Crystal, Symmetry, Case, Functional, Remark, Result
TaSi, P2₁3, -, OFR2, -, density of states within about 0.2 eV of the Fermi level 0.313 states/eV per atom
HP3-SiS₂, -, -1.6% isotropic strain within the (110) plane, M06, -, calculated band gap 4.99 eV
Al₆PAs₅, P-4m2, at 4 GPa, r2SCAN, -, change in volume -4.506 %
BaMgZn2, Fm-3m, -, PBEsol, -, elastic Debye temperature 173.6 K
BeHg2ZnTe4, Pmm2, -, r2SCAN0, -, calculated band gap 2.13 eV
HfTi₂S₃, P-62c, -, mBEEF, -, formation energy -1.51 eV/atom
Gd₂Co₂Si₃Ge₃, C2, -, PBEsol, -, volume 16.3 Å³/atom
GaAlB₂N₄, Amm2, -, r2SCAN, without LO-TO splitting, highest zone-center phonon 952 cm-1